## ZrCoSn (F-43m)
r2SCAN meta-GGA results
plasma frequency ωp: 2.86 eV
vF,rms: 2.48 ×10⁵ m/s
figure of merit ρ0λ: 16.2 ×10⁻¹⁶ Ω m²

## AgCu2YP2 (P-3m1)
r2SCAN meta-GGA results
plasma frequency ωp: 2.44 eV
vF,rms: 6.76 ×10⁵ m/s
figure of merit ρ0λ: 57.2 ×10⁻¹⁶ Ω m²
smallest intraband plasma frequency: 2.23 eV
maximum plasma frequency: 2.53 eV
resistivity × MFP along the best axis: 51.1 ×10⁻¹⁶ Ω m²

## TaNb4V (P4/mmm)
r2SCAN meta-GGA results
plasma frequency ωp: 5.48 eV
vF,rms: 4.06 ×10⁵ m/s
figure of merit ρ0λ: 7.36 ×10⁻¹⁶ Ω m²
smallest intraband plasma frequency: 4.25 eV
maximum plasma frequency: 6.00 eV
resistivity × MFP along the best axis: 6.08 ×10⁻¹⁶ Ω m²

## Rh2CrV (P4/mmm)
r2SCAN meta-GGA results
plasma frequency ωp: 4.21 eV
vF,rms: 3.79 ×10⁵ m/s
figure of merit ρ0λ: 11.3 ×10⁻¹⁶ Ω m²
smallest intraband plasma frequency: 4.09 eV
maximum plasma frequency: 4.45 eV
resistivity × MFP along the best axis: 10.7 ×10⁻¹⁶ Ω m²

## Sn2AuCa (Cmcm)
r2SCAN meta-GGA results
plasma frequency ωp: 4.60 eV
vF,rms: 8.48 ×10⁵ m/s
figure of merit ρ0λ: 20.8 ×10⁻¹⁶ Ω m²
smallest intraband plasma frequency: 3.83 eV
maximum plasma frequency: 5.19 eV
resistivity × MFP along the best axis: 16.5 ×10⁻¹⁶ Ω m²

## Pd3NiTiHf2As4 (Pm)
r2SCAN meta-GGA results
plasma frequency ωp: 0.91 eV
vF,rms: 2.61 ×10⁵ m/s
figure of merit ρ0λ: 161 ×10⁻¹⁶ Ω m²
smallest intraband plasma frequency: 0.69 eV
maximum plasma frequency: 1.11 eV
resistivity × MFP along the best axis: 104 ×10⁻¹⁶ Ω m²

## AuPd4Cr (C2/m)
r2SCAN meta-GGA results
plasma frequency ωp: 3.65 eV
vF,rms: 2.88 ×10⁵ m/s
figure of merit ρ0λ: 13.2 ×10⁻¹⁶ Ω m²
smallest intraband plasma frequency: 3.14 eV
maximum plasma frequency: 3.89 eV
resistivity × MFP along the best axis: 11.6 ×10⁻¹⁶ Ω m²

## Co4MgTb (F-43m)
r2SCAN meta-GGA results
plasma frequency ωp: 4.02 eV
vF,rms: 2.84 ×10⁵ m/s
figure of merit ρ0λ: 10.5 ×10⁻¹⁶ Ω m²
spin polarization of the current: 31 %

## Ba5SnCl5 (C2/m)
r2SCAN+rVV10 results
plasma frequency ωp: 1.96 eV
vF,rms: 4.39 ×10⁵ m/s
figure of merit ρ0λ: 57.4 ×10⁻¹⁶ Ω m²
smallest intraband plasma frequency: 1.59 eV
maximum plasma frequency: 2.29 eV
resistivity × MFP along the best axis: 43.6 ×10⁻¹⁶ Ω m²

## Pt5SrGe2 (Immm)
r2SCAN meta-GGA results
plasma frequency ωp: 3.77 eV
vF,rms: 5.67 ×10⁵ m/s
figure of merit ρ0λ: 20.4 ×10⁻¹⁶ Ω m²
smallest intraband plasma frequency: 2.94 eV
maximum plasma frequency: 4.82 eV
resistivity × MFP along the best axis: 12.7 ×10⁻¹⁶ Ω m²

## Cu4Pt3Ti2 (C2/m)
r2SCAN meta-GGA results
plasma frequency ωp: 3.68 eV
vF,rms: 4.19 ×10⁵ m/s
figure of merit ρ0λ: 18.0 ×10⁻¹⁶ Ω m²
smallest intraband plasma frequency: 3.05 eV
maximum plasma frequency: 4.25 eV
resistivity × MFP along the best axis: 13.3 ×10⁻¹⁶ Ω m²

## ZnAuNbTi (Pmmm)
r2SCAN meta-GGA results
plasma frequency ωp: 4.65 eV
vF,rms: 4.36 ×10⁵ m/s
figure of merit ρ0λ: 10.8 ×10⁻¹⁶ Ω m²
smallest intraband plasma frequency: 4.28 eV
maximum plasma frequency: 5.27 eV
resistivity × MFP along the best axis: 8.21 ×10⁻¹⁶ Ω m²

## Ga3Au2Ba (C2/m)
r2SCAN meta-GGA results
plasma frequency ωp: 4.06 eV
vF,rms: 5.86 ×10⁵ m/s
figure of merit ρ0λ: 18.9 ×10⁻¹⁶ Ω m²
smallest intraband plasma frequency: 2.53 eV
maximum plasma frequency: 4.95 eV
resistivity × MFP along the best axis: 12.9 ×10⁻¹⁶ Ω m²

## Al5Mg (P-6m2)
r2SCAN meta-GGA results
plasma frequency ωp: 9.41 eV
vF,rms: 12.5 ×10⁵ m/s
figure of merit ρ0λ: 7.34 ×10⁻¹⁶ Ω m²
smallest intraband plasma frequency: 9.06 eV
maximum plasma frequency: 9.58 eV
resistivity × MFP along the best axis: 6.93 ×10⁻¹⁶ Ω m²

## SnTi2ZrC (P4/mmm)
r2SCAN meta-GGA results
plasma frequency ωp: 1.86 eV
vF,rms: 2.58 ×10⁵ m/s
figure of merit ρ0λ: 39.1 ×10⁻¹⁶ Ω m²
smallest intraband plasma frequency: 1.72 eV
maximum plasma frequency: 1.93 eV
resistivity × MFP along the best axis: 34.9 ×10⁻¹⁶ Ω m²

## V8Ta3Hf (P3m1)
r2SCAN meta-GGA results
plasma frequency ωp: 2.42 eV
vF,rms: 1.69 ×10⁵ m/s
figure of merit ρ0λ: 15.4 ×10⁻¹⁶ Ω m²
smallest intraband plasma frequency: 2.33 eV
maximum plasma frequency: 2.47 eV
resistivity × MFP along the best axis: 14.5 ×10⁻¹⁶ Ω m²